Q: What does RPBE on rescaled r2SCAN geometries give for C trapped at a vacancy of Ni in Ni3Al (space group Pm-3m) (remark: not checked against measurements; run without spin, though r2SCAN would give the crystal moments)?
A: The common logarithm of the vacancy content per matrix atom that puts half of the C in C–vacancy complexes at 100 °C is -1.9, the common logarithm of the vacancy content per matrix atom that puts half of the C in C–vacancy complexes at 400 °C is -1.5 and the common logarithm of the vacancy content per matrix atom that puts half of the C in C–vacancy complexes at 800 °C is -1.3.